Computed values

r²SCAN+rVV10 with HSE06 band edges predicts that tetragonal InGaAs$_{2}$(001) [zincblende (100)] with a hexagonal NbN(10$\bar{1}$0) overlayer (remark: this method failed a lab check: a barrier's change between two metals on one substrate) has an n-type Schottky barrier height of 0.72 eV and a p-type Schottky barrier height of -0.16 eV.

r²SCAN+rVV10 gives a full-Heusler Co$_{2}$MnSn(110)/cubic InAs(110) stack (remark: this method failed a lab check: work of separation) a work of interfacial separation of 1.83 J m-2.

r²SCAN+rVV10 with HSE06 band edges gives tetragonal InGaAs$_{2}$(100) [zincblende (110)] with a TiSi$_{2}$(010) (Cmcm) overlayer (remark: this method failed a lab check: a barrier's change between two metals on one substrate) an n-type Schottky barrier height of 0.05 eV and a p-type Schottky barrier height of 0.51 eV.

r²SCAN with HSE06 band edges predicts that IrZn on amorphous HfSiO4 (remark: a learned potential made the glass; doubtful) has a p-type Schottky barrier height of 4.525 eV.

r²SCAN+rVV10 with HSE06 band edges gives a cubic AlP(110)/trigonal SrMg$_{2}$As$_{2}$(0001) junction a VBO (AlP − SrMg$_{2}$As$_{2}$) of -0.51 eV and a CBO (AlP − SrMg$_{2}$As$_{2}$) of -0.11 eV.

r²SCAN with HSE06 band edges predicts that crystalline Ti$_{3}$ScN$_{4}$ deposited on a-HfSiO$_{4}$ (remark: a learned potential made the glass; doubtful) has a p-type Schottky barrier height of 4.913 eV.

r²SCAN+rVV10 gives a body-centered cubic Ta(111)/cubic HfO$_{2}$(111) stack a closest atomic contact across the interface of 1.98 Å and an interface dipole potential of -0.19 eV.

r²SCAN+rVV10 predicts that a hexagonal Hf(0001)/FeB-type ZrGe(110) stack has a work of interfacial separation of 3.06 J m-2, a closest atomic contact across the interface of 2.70 Å and a contact potential difference Φ(Hf) − Φ(ZrGe) of 0.92 eV.

r²SCAN+rVV10 gives a chalcopyrite-type CuPN$_{2}$(110)/NaCl-type LiI(110) stack a work of interfacial separation of 0.49 J m-2, a closest atomic contact across the interface of 1.95 Å and an interface dipole potential of 0.53 eV.

r²SCAN+rVV10 with HSE06 band edges predicts that a cubic LaAlO$_{3}$(110)/cubic GaN(110) junction has a VBO (LaAlO$_{3}$ − GaN) of -1.67 eV and a CBO (LaAlO$_{3}$ − GaN) of 0.20 eV.

DFT (r2SCAN) gives largely disordered Tl$_{3}$Cr deposited on a-Al$_{2}$O$_{3}$, with 4.5 interfacial O atoms per nm² (remark: a learned potential made the glass) a vacuum WF of the gate electrode with the dielectric removed of 4.257 eV.

r²SCAN+rVV10 gives a tetragonal CdSiAs$_{2}$(101)/cubic TiPtSn(100) stack a work of interfacial separation of 1.57 J m-2, a closest atomic contact across the interface of 2.37 Å and an interface dipole potential of 0.22 eV.

r²SCAN+rVV10 with HSE06 band edges gives a cubic CdTe(100)/trirutile ZnSb$_{2}$O$_{6}$(100) junction a VBO (CdTe − ZnSb$_{2}$O$_{6}$) of 2.44 eV and a CBO (CdTe − ZnSb$_{2}$O$_{6}$) of 0.92 eV.

r²SCAN+rVV10 gives P6422 TaSi2(10-10) on I4/mmm HfH2(112) a work of interfacial separation of 3.50 J m-2, a closest atomic contact across the interface of 1.93 Å and a contact potential difference Φ(TaSi$_{2}$) − Φ(HfH$_{2}$) of 0.48 eV.

In experiments on Pt on AlSb, the Schottky barrier for holes is 0.58 eV (p-type). r²SCAN with HSE06 band edges gives AlSb(110) with a Pt overlayer (remark: this method failed a lab check: a barrier's change between two contacts on one III–V crystal; this method failed a lab check: a barrier's change between two nitrides or other such compounds on Si or Ge) an n-type Schottky barrier height of 1.05 eV and a p-type Schottky barrier height of 0.53 eV.

r²SCAN+rVV10 gives P21/c Ba3P14(010) on Pbam Ca2SnO4(101) a work of interfacial separation of 0.95 J m-2, a closest atomic contact across the interface of 2.47 Å and an interface dipole potential of 1.39 eV.